First-principles data

1. Y3Cu4W8O28(AsO4) in C2, No. 5: HSEsol magnetic moment 0.00 μB per atom
2. ThB2C in R-3m, No. 166: r2SCAN meta-GGA magnetic moment 0.00 μB per atom
3. HfAu9 in C2/m, No. 12: r2SCAN meta-GGA magnetic moment 0.00 μB per atom
4. NbTeSe in P21/m: r2SCAN+D4 magnetic moment 0.00 μB per atom